Computed values

PW6B95-D3(BJ)//ωB97X-D3(BJ) run on the gas-phase protolysis WO(NH2)3Cl + NH3 → WO(NH2)4 + HCl (remark: the same calculation in ωB97M-V missed its lab check on activation energies; the saddle lies below the separated products) finished: enthalpy of activation at 298 K (singlet pathway, from separated reactants) = 66.1 kJ/mol
HSE06-D3(BJ)//r²SCAN+rVV10 with a ωB97M-V cluster correction run on hydroxylated α-cristobalite SiO₂(101) (4.9 OH/nm², single silanols), etch step (*CH2)SiF(CH3)2 + HF(g) + NH3(g) → *CH3 + NH3(g) + SiF2(CH3)2(g) (HF breaking the last Si-C back bond, with NH3 as the proton's relay), 1.63 nm² cell (remark: not checked against measurements; a proton is already shared or passed in the adsorbed state) finished: coadsorption energy E_coads of both reactant molecules (negative = bound) = -1.42 eV
r²SCAN on r²SCAN+rVV10 geometries run on unpassivated diamond (100) 2×1 with symmetric dimers, C atom (in C2H5O; bonded to 2 H, O and C) of reacted EtOH (split into C2H5O (on C) and H (on C)), coverage 0.99 per nm² (remark: other products may be lower) finished: ground-state Bader charge of C = 0.51 e, Q_Bader of C (final state, incl. core-hole charge) = -0.61 e, ΔN_Bader of the adsorbate (core-hole state minus ground state, overestimates charge transfer) = 0.21
TASK on r²SCAN+rVV10 geometries run on a shorted capacitor of polar (Pca21) Hf0.5Zr0.5O2 (001) between RuAl(110) electrodes, 8 cation planes thick, ordered alloy, CsCl-type RuAl strained to fit the film, abrupt single-domain model, polarization counted from cubic fluorite, with 1/2 F added for each outermost cation at its top interface, at the bottom electrode (remark: the same calculation in r2SCAN+rVV10 missed its lab check; includes any change in the interface's bonding) finished: Φ_n(P away from electrode) − Φ_n(P toward electrode) = -0.03 eV
DD-r²SCAN run on hexagonal La2O3 (space group P-3m1), Sc on La's site next to a vacancy of La, in the lowest form on its migration path (remark: a rival form or path lies close; not checked against measurements) finished: relaxation volume ΔV_rel of the -3 charge state, Fermi energy at the valence band edge = 1.2 Å³, V_rel (q = -3, E_F = CBM) = -0.2 Å³
HISS run on monoclinic HfO₂, W–vacancy defect pair (W_Hf–V_O), on the O site with 4 Hf neighbours at a mean 2.20 Å, net spin 1 μB at charge +1 and 2 μB at charge 0 (remark: such values missed their lab check) finished: E(q = +1, R_eq of q = 0) − E(q = +1, R_eq of q = +1) = 0.89 eV, dimensionless Huang–Rhys coupling constant S for the defect relaxing in charge state +1 from its charge 0 geometry = 20, energy of the effective phonon mode at charge +1, 1D configuration coordinate for the +1/0 transition = 36 meV, E(q = 0, R_eq of q = +1) − E(q = 0, R_eq of q = 0) = 0.90 eV, dimensionless Huang–Rhys coupling constant S for the defect relaxing in charge state 0 from its charge +1 geometry = 21, energy of the effective phonon mode at charge 0, 1D configuration coordinate for the +1/0 transition = 35 meV
r²SCAN on HSE06 geometries run on Ge-I, vacancy–H defect pair (V_Ge–Hᵢ), at the measured lattice, charge 0, spin 1/2, about Cs symmetry, nucleus: Ge with 4 Ge at 2.45 to 2.48 Å, 2.48 Å from the atom with the most spin, mean of 2 alike (remark: probably depends on the cell's size; sensitive to the k-mesh) finished: atomic spin population (Voronoi partitioning) = 0.040 electrons
HSE06 on r²SCAN geometries run on amorphous In-Zn oxide (In:Zn = 1:5), Zn atom (bonded to 4 O; 3.31 Å from the defect) at an O vacancy (charge +2; the missing O was bonded to 2 In and 2 Zn; nearest metals Zn at 2.0 Å, In at 2.4 Å, Zn at 2.6 Å, In at 2.9 Å and Zn at 3.3 Å) (remark: such values missed their lab check; a learned potential made the glass) finished: ⁶⁷Zn NMR quadrupolar coupling parameter C_Q = 18.8 MHz
rev-vdW-DF2 run on cyclo[CCHCHCHCH] adsorbed on Ir(211) precovered with 5.5 O per nm², 1.09 nm² cell finished: net Bader charge of the adsorbate = -0.06 e, work function change upon adsorption, ΔΦ = -0.54 eV, wavenumber of the stiffest harmonic adsorbate mode = 3114 cm^-1
binary-encounter-Bethe (BEB) theory on Hartree-Fock orbitals with an ωB97M-V threshold run on gaseous Ir(NH2)2, name: diamidoiridium (remark: not checked against measurements) finished: total electron ionization cross section at 10 eV = 0.213 Å², total electron ionization cross section at 12 eV = 0.851 Å²
r²SCAN on r²SCAN+rVV10 geometries run on bare, unpassivated (101̄0) GaN, C atom (bonded to 3 H, and to Ga of the surface) of intact adsorbed AlMe3, coverage 1.01 per nm² (remark: partly dissociated, with a bond stretched by over 18%; at best metastable, as a reacted form is lower) finished: ground-state Bader charge of C = -0.45 e, Q_Bader of C (final state, incl. core-hole charge) = -1.27 e, ΔN_Bader of the adsorbate (core-hole state minus ground state, overestimates charge transfer) = 0.32
DFT-PBEsol run on (2×2)-O/Ru(0001), 0.25 ML in hcp hollow sites, band of the antisymmetric deformation of CH3 bonded to three Ru (the lower in wavenumber of 2 such; one mode per cell) at the reacting site after the step AlMe3 → AlMe2* + Me*, 1.0 nm² cell (remark: not checked against measurements; the product may have lower forms) finished: out-of-plane IR intensity per cell = 0.0 km/mol